DFT results

[HSE06 on r2SCAN geometries] amorphous indium gallium zinc oxide with an atomic ratio of In:Ga:Zn = 4:2:3, Zn atom (bonded to 4 O; 3.21 Å from the defect) at an O vacancy holding two H (charge 0; as two H on metals; the missing O was bonded to 4 In; nearest metals In at 2.1 Å, In at 2.2 Å, In at 2.6 Å, In at 2.6 Å and In at 3.3 Å) (remark: such values missed their lab check; a learned potential made the glass): ⁶⁷Zn NMR quadrupolar coupling parameter C_Q = -23.8 MHz
[ωB97X-D3(BJ)] gas-phase reaction HCl + cyclo[NHSiH2NHSiH2] → NH2SiH2NHSiH2Cl, second reactant: a molecular model of a silazane ring of two Si; surface modeled: silicon nitride: hydrogen–chlorine distance across the broken bond in the product = 3.06 angstrom, Mayer bond order of the broken H-Cl bond in the product = 0.00, H-N distance in the product (new bond) = 1.01 angstrom, Mayer bond order of the new H-N bond in the product = 0.95, Si-Cl distance in the product (new bond) = 2.07 angstrom, Mayer bond order of the new Si-Cl bond in the product = 1.09
[transition-state theory on rev-vdW-DF2//r2SCAN+rVV10] non-crystalline Al2O3 with 7.2 surface OH groups per square nanometer, reaction C2H5S* → C2H4 + S* + H* at a full inhibitor layer of ethanethiol (bound by EtSH + OH* → C2H5S* + H2O; 4.5 per nm²), 1.11 nm² supercell (remark: r2SCAN+rVV10 missed its lab check on layers' densities and losses; one patch of a glass that a learned potential made; the slab has a lower form; with estimated vibrations): common logarithm of the forward-reaction rate coefficient in s⁻¹ at 250 °C = -7.8
[r2SCAN meta-GGA] amorphous indium gallium zinc oxide with an atomic ratio of In:Ga:Zn = 2:2:1, O atom (bonded to 2 In and 2 Zn; 2.88 Å from the defect) at interstitial H (charge -1; as a hydroxyl; nearest metals Zn at 2.5 Å, In at 2.7 Å, Zn at 2.7 Å, In at 3.0 Å and Ga at 3.1 Å) (remark: not checked against measurements; a learned potential made the glass; metals trap two of the electrons, and in HSE06 such forms are almost never as stable as charge +1; without the cell's charged background, about 0.2 eV higher per unit of positive charge; with the core hole its sign may differ): O 1s XPS binding energy shift (initial-state approximation) referenced to the mean of all O sites in the defect-free film = -0.09 eV, O 1s binding energy shift without final-state effects, relative to the same atom in the absence of the defect = 0.04 eV
[PBEsol on r2SCAN geometries] Mo(110), with half a layer of O in threefold hollows (2×1), recoil ejection of Mo from the surface, kick along the outward normal to the Mo atom, which has 10 Mo-Mo and 1 Mo-O bonds to the surface and lies 1.20 Å below the highest atom, 1.12 nm² cell at 0 K (remark: the same calculation in r2SCAN missed its lab check on differences between elements' cohesive energies): single-point removal energy of neutral Mo with no geometry optimization = 9.35 eV
[r2SCAN+rVV10//rev-vdW-DF2] SiI3CH3 adsorbate on the Si termination of hexagonal MoSi2(10-11) (remark: the same calculation in rev-vdW-DF2 missed its lab check on binding energies): ΔG of adsorption at 200 °C and a pressure of 10 Pa, harmonic adsorbate model = 0.64 eV, ΔG of adsorption at 300 °C and a pressure of 10 Pa, harmonic adsorbate model = 0.91 eV, ΔG of adsorption at 400 °C and a pressure of 10 Pa, harmonic adsorbate model = 1.18 eV
[r2SCAN meta-GGA] amorphous oxide of In and Zn in the atomic ratio 1:1, In atom (bonded to 5 O; 2.61 Å from the defect) at an O vacancy (charge +2; the missing O was bonded to 4 In; nearest metals In at 2.1 Å, In at 2.3 Å, In at 2.6 Å, In at 2.7 Å and Zn at 3.0 Å) (remark: not checked against measurements; a learned potential made the glass; includes a lasting rearrangement of the glass; without the cell's charged background, about 0.2 eV higher per unit of positive charge; with the core hole its sign may differ): In 1s XPS binding energy shift (initial-state approximation) referenced to the mean of all In sites in the defect-free film = 0.15 eV, In 1s binding energy shift without final-state effects, relative to the same atom in the absence of the defect = -0.19 eV
[GGA-PBEsol] phosphorus substituting for nickel at the Σ5 (310)[001] symmetric tilt grain boundary in fluorite NiSi2, one segregated atom for every 0.92 nm² of boundary (remark: not checked against measurements): segregation energy at the most stable site, relative to a substitutional site in bulk NiSi2 (negative = favorable segregation) = -1.58 eV
[ωB97X-D3(BJ)] gaseous Se(SH)⁻, singlet, anion of: (sulfanyl)selenium: zero-point vibrational energy = 0.241 eV
[ωB97X-D3(BJ)] gaseous BH3(OMe2)⁺, doublet, cation of: (dimethyl ether)trihydridoboron: zero-point vibrational energy = 3.005 eV
[rev-vdW-DF2] CH3C(C)OH* → CH3C(C)O* + H* step on ruthenium/silicon-terminated CsCl-type RuSi(110) (remark: this method missed its lab check): reaction barrier measured from the adsorbed reactant = 0.58 eV
[HSE06 on r2SCAN geometries] amorphous indium gallium zinc oxide with an atomic ratio of In:Ga:Zn = 3:2:1, O atom (bonded to 3 In and 1 Zn at 2.01 to 2.20 Å), defect-free, melt-quenched sample 1 (remark: such values missed their lab check; a learned potential made the glass): ¹⁷O quadrupole coupling constant (C_Q) = 3.25 MHz
[r2SCAN+rVV10] freestanding ZrO2 membrane with (010) faces and 6 cation layers, derived from the monoclinic P21/c polymorph, 27 Å² surface cell, 1 NH3 added to each of the top and bottom faces (remark: the same calculation in HSE06 missed its lab check; sensitive to the arrangement of H; the k-mesh can miss a band edge): ionisation energy I from bulk E_v (mean of top and bottom faces) = 6.67 eV
[ωB97M-V//ωB97X-D3(BJ)] gas-phase dissociation ZnEt2(py)⁺ → ZnEt(py) + C2H5⁺, py: pyridine (remark: not checked against measurements): dissociation energy at 0 K = 3.85 eV
[HSE06 on r2SCAN+rVV10 geometries] wurtzite AlN with Mg on 25% of the cation sites and Si on 25% of the cation sites, stress-free, one quasi-random Al24Mg12Si12N48 cell, lowest unconstrained path found for polarization reversal in 48 formula units (remark: not checked against measurements): energy barrier for polarization reversal = 92.0 meV per formula unit
[r2SCAN meta-GGA] a-InGaZnO4 at a low density of 5.24 g/cm³, O atom (bonded to 2 In and 2 Zn; 3.82 Å from the defect) at an O vacancy (charge 0; the missing O was bonded to 1 In, 1 Ga and 1 Zn; nearest metals Ga at 1.5 Å, In at 1.9 Å, Zn at 3.0 Å, Zn at 3.4 Å and Zn at 3.7 Å) (remark: not checked against measurements; a learned potential made the glass; with the core hole its sign may differ): O 1s XPS binding energy shift (initial-state approximation) referenced to the mean of all O sites in the defect-free film = -0.05 eV, O 1s binding energy shift without final-state effects, relative to the same atom in the absence of the defect = 0.06 eV
[RPBE//rev-vdW-DF2] C2H4 adsorbed on Rh(111) (remark: the same calculation in rev-vdW-DF2 missed its lab check on binding energies): ΔG of adsorption at 200 °C and a pressure of 10 Pa, harmonic adsorbate model = 0.66 eV, ΔG of adsorption at 300 °C and a pressure of 10 Pa, harmonic adsorbate model = 0.89 eV, ΔG of adsorption at 400 °C and a pressure of 10 Pa, harmonic adsorbate model = 1.12 eV
[rev-vdW-DF2] single Rh adatom on uncoated TaC(100) (remark: the same calculation in r2SCAN+rVV10 missed its lab check on barriers): hopping diffusion barrier E_hop along the lowest-barrier direction = 0.364 eV
[r2SCAN+rVV10//rev-vdW-DF2] gaseous Al2Cl6 in the saturated vapor over solid AlCl3, layered structure, space group C2/m, 2 formula units per primitive cell (remark: the same calculation in rev-vdW-DF2 missed its lab check on differences between like compounds; melting and decomposition are ignored): amount fraction at the temperature at which the equilibrium vapour pressure is 1 Torr = 1
[r2SCAN + a Boltzmann size-effect model] AlCTa2 MAX phase (P63/mmc), J ⟂ [1-100] within the (11-20) surface plane, single crystal, Fuchs-Sondheimer-type diffuse surfaces with p = 0 (remark: not checked against measurements; its bulk resistivity comes from a calculation that missed its lab check): electrical resistivity at T = 295 K for a square cross-section interconnect line with 5 nm width = 155 μΩ-cm, electrical resistivity at T = 295 K for a square cross-section interconnect line with 10 nm width = 104 μΩ-cm, electrical resistivity at T = 295 K for a square cross-section interconnect line with 20 nm width = 77.4 μΩ-cm
[DFT-LDA] Hf0.5Zr0.5O2 (Pca2₁), (111) film, -3% biaxial strain, Hf16Zr16O64 SQS cell, single domain, axis 1 = long axis, axis 3 ∥ P (fluorite reference) (remark: not checked against measurements): elastic constant C11 = 475 GPa, elastic constant C22 = 427 GPa, elastic constant C33 = 374 GPa, elastic constant C23 = 147 GPa, elastic constant C13 = 162 GPa, elastic constant C12 = 214 GPa
[r2SCAN meta-GGA] m-hafnia, complex of Al at the Hf position and a H interstitial, total magnetization (μB): 1 for q = -1, 0 for q = -2, metastable minimum for q = -1 (remark: one charge is never the lowest (negative U); it has rearranged away from the named sites; one vibration describes it poorly; the host also self-traps holes; from an extrapolated curve; such barriers missed their lab check, and real ones can be far lower): E_b,p (classical, CC diagram, q = -2 before capture) = 0.10 eV
[rev-vdW-DF2] the reaction Ti(N(CH3)2)3Cp(g) + 2 SiH3N(CH3)2(g) → TiSi2(s) + 5 CH3NCH2(g) + 5/2 C2H4(g) + 3 H2(g) (remark: this method missed its lab check, putting depositions too far uphill): reaction energy (electronic) = 6.73 eV, Gibbs free energy of reaction at 200 °C and 1 bar partial pressure of each gas = 0.89 eV, Gibbs free energy of reaction at 300 °C and 1 bar partial pressure of each gas = -0.19 eV, Gibbs free energy of reaction at 400 °C and 1 bar partial pressure of each gas = -1.27 eV
[scalar-relativistic LDA] an isolated pair of neutral Si and Cd atoms, lowest electronic state found, relative to the separate atoms (remark: not checked against measurements): V(r = 1.8 Å) = 2.299 eV, V(r = 2 Å) = -0.011 eV, V(r = 2.2 Å) = -0.963 eV, V(r = 2.4 Å) = -1.246 eV